Calculated properties

hexagonal WSi$_{2}$, +2% biaxial strain in the (11-20) plane by r2SCAN meta-GGA => ε$_{zz}$ (z normal to the (11-20) plane) -0.960 %
GaInO$_{3}$ in R3c, rhombohedral, -1.6% biaxial strain in the (11-20) plane by r2SCAN meta-GGA => ε$_{zz}$ (z normal to the (11-20) plane) 1.280 %
ZnCu$_{5}$ in P-3m1, trigonal, -2.4% biaxial strain in the (11-20) plane by DFT (PBEsol) => ε$_{zz}$ (z normal to the (11-20) plane) 2.697 %
Ge$_{3}$Si in R3m, rhombohedral, -2.4% biaxial strain in the (11-20) plane by DFT (PBEsol) => ε$_{zz}$ (z normal to the (11-20) plane) 1.330 %
TaSi$_{2}$C$_{3}$ in P3m1, trigonal, +1% biaxial strain in the (11-20) plane by DFT (PBE) => ε$_{zz}$ (z normal to the (11-20) plane) -0.448 %
YLaO$_{3}$ in P3m1, trigonal, -2.4% biaxial strain in the (11-20) plane by DFT (PBE) => ε$_{zz}$ (z normal to the (11-20) plane) 2.525 %
SiO$_{2}$ in P6$_{2}$22, hexagonal, +0.8% biaxial strain in the (11-20) plane by DFT (PBE) => ε$_{zz}$ (z normal to the (11-20) plane) -0.818 %
greenockite (CdS), -2.4% biaxial strain in the (11-20) plane by DFT (PBEsol) => ε$_{zz}$ (z normal to the (11-20) plane) 2.889 %
corundum-type Ta$_{2}$Mg$_{4}$O$_{9}$ in P-3c1, trigonal, +3% biaxial strain in the (11-20) plane by r2SCAN meta-GGA => ε$_{zz}$ (z normal to the (11-20) plane) -2.071 %
InCdScO$_{4}$ in R3m, rhombohedral, -2% biaxial strain in the (11-20) plane by DFT (PBEsol) => ε$_{zz}$ (z normal to the (11-20) plane) 2.635 %
SnSi2Ge3 in P3m1, -1.6% biaxial strain in the (11-20) plane by DFT (PBE) => ε$_{zz}$ (z normal to the (11-20) plane) 1.024 %
TiTa$_{2}$C$_{3}$ in P-3m1, trigonal, -2.25% biaxial strain in the (11-20) plane by DFT (PBE) => ε$_{zz}$ (z normal to the (11-20) plane) 1.344 %
Cu$_{6}$Cs$_{4}$Te$_{5}$ in P31m, trigonal, +1.6% biaxial strain in the (11-20) plane by DFT (PBE) => ε$_{zz}$ (z normal to the (11-20) plane) -2.527 %
wurtzite AlN, -1.5% biaxial strain in the (11-20) plane by DFT (PBE) => ε$_{zz}$ (z normal to the (11-20) plane) 0.990 %
Zn$_{2}$Cd$_{3}$Se$_{5}$ in R3m, rhombohedral, +1.5% biaxial strain in the (11-20) plane by r2SCAN meta-GGA => ε$_{zz}$ (z normal to the (11-20) plane) -1.356 %
Sn$_{3}$MoS$_{8}$ in R-3m, rhombohedral, -3.6% biaxial strain in the (11-20) plane by DFT (PBE) => ε$_{zz}$ (z normal to the (11-20) plane) 2.681 %